Simulation summary

α-cristobalite SiO2(101) with 4.9 single silanols per nm², band of the antisymmetric Mo-N stretch of N bonded to two C and Mo (mixed with the symmetric N-C stretch of CH3 bonded to N; rock of CH3 bonded to N; one mode per cell) at the reacting site after the step O-Mo(NMe2)3* → O-MoH(NMe2)2* + MeN=CH2 (earlier: Mo(NMe2)4 binds at O-H and loses NMe2 as HNMe2), 1.6 nm² cell by rev-vdW-DF2 (remark: the product may have lower forms) -> mean length of the stretching bonds 1.909 Å
amorphous InGaZnO₄ with 6.9 OH/nm², band of the Ga-O stretch of O bonded to Ga and Si (mixed with the Si-O stretch of O bonded to Ga and Si; one mode per cell) at the reacting site before the step O-H* + O-SiH3* → (O)2SiH2* + H2 (earlier: SiH3(NiPr2) binds at O-H and loses NiPr2 as HNiPr2), 1.2 nm² cell by PBEsol (remark: one small patch, and a learned potential made the glass) -> mean length of the stretching bonds 1.796 Å
Si(100)-(2×1), with one OH and one H on each dimer, and every OH on the same side of the row, band of the Si-O stretch of OH bonded to Si (one mode per cell) at the reacting site after the step O-H* + MoO2Cl2 → O-MoO2Cl* + HCl, 1.2 nm² cell by r²SCAN+rVV10 (remark: the product may have lower forms) -> mean length of the stretching bonds 1.676 Å, Cartesian force constant between the bond's two atoms (along the bond) 21.7 eV/Å²
(0001) surface of β-Si₃N₄ bearing 6.0 NH₂ and 6.0 NH per square nanometer, band of the antisymmetric Si-N stretch of NH bonded to two Si (one mode per cell) at the reacting site after the step Ru(dmbd)(CO)3 → Ru(dmbd)(CO)2* + CO (dmbd = 2,3-dimethylbutadiene), 1.5 nm² cell by r²SCAN+rVV10 (remark: the product may have lower forms) -> mean length of the stretching bonds 1.710 Å, Cartesian force constant between the bond's two atoms (along the bond) 20.4 eV/Å², share of the named motion in the band 46 %